Computed values

Task: estimate the LAK on r²SCAN geometries result for an O atom (bonded to 2 In and 1 Ga; 3.25 Å from the defect) at an O vacancy holding one H (charge -1; as H on metal; the missing O was bonded to 2 In and 1 Ga; nearest metals In at 1.9 Å, In at 2.0 Å, Ga at 2.8 Å, In at 3.4 Å and In at 3.4 Å) in amorphous indium-gallium oxide (2:1 In:Ga) (remark: such values missed their lab check; a learned potential made the glass; it may ionize in a larger cell; metals trap two of the electrons, and in HSE06 such forms are almost never as stable as charge +1; includes a lasting rearrangement of the glass).
Answer: oxygen-17 quadrupolar coupling C_Q 4.36 MHz

Q: What does r²SCAN give for an O atom (bonded to 1 In and 3 Zn; 3.92 Å from the defect) at interstitial H (charge -1; as a hydroxyl; nearest metals Zn at 2.5 Å, Zn at 2.7 Å, In at 2.8 Å, In at 2.8 Å and In at 2.9 Å) in amorphous In-Zn oxide (In:Zn = 5:1) (remark: such values missed their lab check; a learned potential made the glass; it may ionize in a larger cell; metals trap two of the electrons, and in HSE06 such forms are almost never as stable as charge +1)?
A: The oxygen-17 quadrupolar coupling C_Q is 2.74 MHz and the quadrupolar asymmetry parameter η_Q is 0.86.

Task: estimate the HSE06 on r²SCAN geometries result for an O atom (bonded to 2 Ga and 1 Zn; 2.82 Å from the defect) at an O vacancy (charge 0; the missing O was bonded to 1 Ga and 3 Zn; nearest metals Ga at 1.4 Å, Zn at 1.6 Å, Zn at 2.2 Å, Zn at 2.3 Å and Zn at 3.2 Å) in amorphous gallium-zinc oxide (1:2 Ga:Zn) (remark: such values missed their lab check; a learned potential made the glass).
Answer: oxygen-17 quadrupolar coupling C_Q 4.79 MHz

Q: What does LAK on r²SCAN geometries give for an O atom (bonded to 3 In and 1 Ga; 3.40 Å from the defect) at interstitial H (charge -1; as a hydroxyl; nearest metals Ga at 2.5 Å, In at 2.7 Å, Ga at 2.7 Å, In at 2.9 Å and Ga at 3.1 Å) in amorphous In-Ga-Zn oxide (In:Ga:Zn = 3:1:1) (remark: such values missed their lab check; a learned potential made the glass; it may ionize in a larger cell; metals trap two of the electrons, and in HSE06 such forms are almost never as stable as charge +1; includes a lasting rearrangement of the glass)?
A: The oxygen-17 quadrupolar coupling C_Q is 2.00 MHz.